{"compound": "Sc2Y2CSb2", "space_group": "No. 139", "method": "r2SCAN meta-GGA", "electrons per atom (filled shells, Y 4d)": 2.1, "electrons per atom (filled shells, Sc 3d)": 1.8, "band centre from the Fermi level (filled shells, Sc 3d) [eV]": -2.66, "electrons per atom (filled shells, C 2p)": 3.5, "band centre from the Fermi level (filled shells, C 2p) [eV]": -2.82, "electrons per atom (filled shells, Sb 5s)": 1.5}
{"compound": "AlFe2Si", "space_group": "No. 221", "method": "r2SCAN meta-GGA", "states at the Fermi level per eV per atom of its element (Fe 3d)": 1.13, "states at the Fermi level per eV per atom of its element (Al 3p)": 0.094, "states at the Fermi level per eV per atom of its element (Si 3p)": 0.084}
{"compound": "CaCs2GeI6", "space_group": "No. 123", "method": "r²SCAN+rVV10", "volume [Å³ per atom]": 43.3}
{"compound": "LaMg2Sn2", "space_group": "I4/mmm", "method": "r2SCAN meta-GGA", "remark": "metallic, and in good metals electrons carry most of the heat", "bulk over shear modulus": 2.38, "longitudinal sound speed [km/s]": 3.98, "transverse sound speed [km/s]": 2.07, "mean sound speed [km/s]": 2.31, "Debye temperature [K]": 230, "minimum lattice thermal conductivity [W/(m K)]": 0.50}